Calculated properties

r2SCAN+rVV10 gives the 57Fe Mössbauer spectrum of C16H20FeN14S2 (P-1, no. 2) an isomer shift against α-iron (Fe) of 0.40 mm/s, a quadrupole splitting (Fe) of -0.32 mm/s, a field gradient Vzz (Fe) of -1.90 ×10²¹ V/m² and a field gradient's asymmetry (Fe) of 0.27.